DFT results

one Na atom on free-standing pristine monolayer GaS, where it lands, in a periodic sheet of 64 atoms by HSE06+rVV10 on r2SCAN+rVV10 geometries (remark: the spin state depends on the k-mesh) → highest filled level relative to the vacuum (on the atom's side) -2.94 eV, lowest empty level relative to the vacuum (on the atom's side) -2.69 eV
gas-phase reaction ZrCl3(NEt2) → ZrCl3(NHEt) + C2H4 by transition-state theory on r2SCAN-D4//PBE0-D3(BJ) (remark: not checked against measurements) → log10 of the high-pressure rate constant in s⁻¹ (200 °C) -17.8, log10 of the high-pressure rate constant in s⁻¹ (300 °C) -12.3, log10 of the high-pressure rate constant in s⁻¹ (400 °C) -8.3